Calculated properties

compound & symmetry & system & method & result & measured \\
\hline
In$_{2}$Au$_{2}$Pd & P$\bar{3}$m1 & - & PET-OMat-S (machine-learned potential) & formation enthalpy -0.24 eV atom⁻¹ & - \\
PbHg2S3 & Cc & - & DFT-r2SCAN & volume 27.6 Å^3/atom & - \\
Zn$_{4}$AuBa$_{5}$ & P4/mmm & under uniaxial strain of -1.5% in the [100] direction & PET-MAD-S 1.6 (machine-learned potential) & volume 33.0 Å^3/atom & - \\
Cu6Pb & R-3m & - & r2SCAN+SOC & computed energy gap 0.00 eV & - \\
Ga$_{7}$N$_{5}$P$_{2}$ & R3m & - & DFT-PBEsol & density of states within about 0.4 eV of the Fermi energy 0.078 states/eV per atom & - \\
Ag$_{2}$AuMg$_{3}$ & P4/mmm & - & r2SCAN-L & reflectance at 589 nm 82.61 %; RI at 589 nm 1.303; absorption index k at 589 nm 4.966; RI at 193 nm 0.724; absorption index k at 193 nm 1.303 & - \\
Pt$_{3}$Nb & Pm$\bar{3}$m & - & DFT-r2SCAN & cell length a 3.974 Å; D$_{calc}$ 17.95 g/cm³; mean nearest-neighbor separation 2.810 Å; minimum first-shell distance around Nb 2.810 Å; longest center-to-vertex distance in the Nb coordination polyhedron 2.810 Å & - \\
KNaTa2O6 & Amm2 & +1.5% biaxial strain in the (100) plane & DFT-PBEsol & strain energy per atom 6.248 meV/atom & - \\
CuAg$_{2}$FrS$_{2}$ & C2/m & - & GAM & frequency of the lowest Γ-point optical mode (negative values denote imaginary frequencies) 32.63 cm⁻¹ & - \\
Co$_{3}$CuRu$_{3}$ & R3m & - & DFT-r2SCAN & total magnetic moment per atom 1.09 Bohr magnetons per atom & - \\
Zn$_{3}$Ni$_{4}$Fe & P4/mmm & (001)-plane biaxial strain: -1% & BEEF-vdW & density of states within about 0.2 eV of the Fermi energy 0.560 states/eV per atom; spin polarization near the Fermi level -34.15 %; largest local spin magnetic moment μ$_{spin}$ 2.765 μ_B; strain energy per atom 0.925 meV/atom; avg. in-plane stress (+ = tension) -1.080 GPa & - \\
A-type Sc$_{2}$O$_{3}$ & - & - & DFT-PBEsol & D$_{calc}$ 4.215 g/cm³; mean nearest-neighbor separation 2.097 Å; cell length a 3.362 Å; c-axis lattice parameter 5.550 Å; shortest interatomic distance involving Sc 2.025 Å & Sc2O3 (Ia-3): density = 3.864 g/cm³ (powder, given as specific gravity) \\